r²SCAN run on La5Zn5Ga2 [C2/m] finished: nearest neighbours (Zn–Ga) = 2.56 Å, nearest neighbours (Zn–Zn) = 2.67 Å, nearest neighbours (La–Ga) = 3.13 Å, nearest neighbours (La–Zn) = 3.13 Å
r²SCAN run on SrCo6S8 [R-3] finished: nearest neighbours (Co–S) = 2.17 Å, nearest neighbours (Sr–S) = 2.85 Å